Within DFT (PBEsol), aluminum gallium nitride (AlGaN2) [P3m1] (ordering with P3m1 symmetry, 38% of pairs unlike) is found to have a total energy minus that of the P3m1 configuration in which 25% of pairs are unlike of 0.716 meV/atom. Ti2Si2MoC5 [P3m1] (P3m1 order with 12% unlike pairs) was studied in HSE06 hybrid DFT (remark: doubtful: it includes the strain energy of another functional's geometry), where its total energy minus that of the P3m1 configuration in which 25% of pairs are unlike equals 17.36 meV/atom.